Simulation summary

monoclinic HfO2 in P21/c, Si on O's site, on the 4e site with 3 Hf + 1 O neighbours at a mean 2.19 Å by DD-RSH-CAM → highest thermodynamically stable charge state 6 e, lowest stable charge state q -4 e
4H-SiC, manganese on the silicon site (Mn_Si), on the 2a site with 4 C neighbours at a mean 1.88 Å by r2SCAN with HSE06 band edges (remark: this method missed its lab check) → highest thermodynamically stable charge state 1 e, lowest stable charge state q -2 e
YAG (Y3Al5O12) in Ia-3d, titanium interstitial defect (Ti_i) by r2SCAN with HSE06 band edges (remark: a lower state may be missing; a further charge may be stable) → highest thermodynamically stable charge state 4 e, lowest stable charge state q 0.00 e
orthorhombic ZrO2 in Pca21, boron interstitial defect (B_i) by r2SCAN with HSE06 band edges (remark: a lower state may be missing; a further charge may be stable) → highest thermodynamically stable charge state 3 e, lowest stable charge state q -1 e
cristobalite-like GeSe2 in I-42d, aluminum on the germanium site (Al_Ge) by DFT-HSE06 (remark: a lower state may be missing; a further charge may be stable; not checked against measurements) → highest thermodynamically stable charge state 1 e, lowest stable charge state q -1 e
triclinic HfZrO4 in P-1, phosphorus on the zirconium site (P_Zr), an ordered alloy by DD-RSH-CAM (remark: this method missed its lab check) → highest thermodynamically stable charge state 1 e, lowest stable charge state q -1 e
tetragonal PbTiO3 in P4mm, aluminum interstitial defect (Al_i) by r2SCAN with HSE06 band edges (remark: a lower state may be missing; a further charge may be stable) → highest thermodynamically stable charge state 3 e, lowest stable charge state q 1 e
hawleyite (CdS), zirconium on the cadmium site (Zr_Cd) by DFT-HSE06 (remark: a further charge may be stable) → highest thermodynamically stable charge state 2 e, lowest stable charge state q 0.00 e